Calculated properties

Compound, Space group, Case, experiment, Functional, E_vac − E_CBM [eV]
In5GaN6, P31m, "(10-10) facet, film 5.2 angstroms in thickness", -, r²SCAN, 4.65
Ga3As2Sb, P3m1, "(11-20) facet, film 8.3 angstroms in thickness", -, GGA-PBEsol, 4.03
In2Ga2AlAs5, R3m, "(11-20) facet, film 8.2 angstroms in thickness", -, GGA-PBEsol, 4.02
CdZnO2, -, "thin film exposing the (11-20) face, ca. 8 Å thick, in the ordered crystal's own setting, outermost Cd sites occupied by Sn", -, DFT-LDA, 4.29
WMoSe4, Pmmn, "2D slab, number of layers: 1", -, HSE, 3.54
CdHgTe2, Pmn2_1, "(100) facet, film 6.9 angstroms in thickness", -, PBEsol+D3, 3.41
zinc-blende InP, -, "(110) facet, film 4.2 angstroms in thickness", "electron affinity 4.38 eV (single crystal, (110) face, photoelectric threshold minus gap)", PBEsol+D3(BJ), 3.68
Al4PAsSb2, R3m, "(11-20) facet, film 10.5 angstroms in thickness", -, GGA-PBE, 4.41